Calculations on Zn at the coincidence interface between Cu(111) and bcc Ta(110) (minimum-energy site, one solute / 0.78 nm², 14:10 surface supercell match, θ = 10.2°, Ta strains 3.1% and -2.7%) with r²SCAN (remark: an idealized interface, with no sites tried inside the Ta) yield a minimum Zn-Cu distance from the solute of 2.50 angstrom, an atoms-in-molecules (AIM) charge of the Zn solute atom of 0.23 e and an atomic volume of the Zn solute (Voronoi) of 12.1 Å^3.

With r²SCAN, we obtain for Zn substitution for Al at the (112)[1-10] symmetric tilt GB in CuAl2 (θ phase) (most stable solute configuration, Γ = 1/0.83 atoms/nm²) a minimum Zn-Cu distance from the solute of 2.48 angstrom, a minimum Zn-Al distance from the solute of 2.68 angstrom, an atoms-in-molecules (AIM) charge of the Zn solute atom of -0.43 e and an atomic volume of the Zn solute (Voronoi) of 14.6 Å^3.

Calculations on Zn at the coincidence interface of Cu(111) with Ta-terminated WC-type TaN(0001) (most stable site, one solute atom per 0.66 nm², matched at 4:3 surface cells, rotated by 30°, TaN strained by -0.6% and -0.6%) with r²SCAN (remark: an idealized interface, with no sites tried inside the TaN) yield a minimum Zn-Cu distance from the solute of 2.37 angstrom, a minimum Zn-Ta distance from the solute of 2.85 angstrom, an atoms-in-molecules (AIM) charge of the Zn solute atom of 0.01 e and an atomic volume of the Zn solute (Voronoi) of 12.5 Å^3.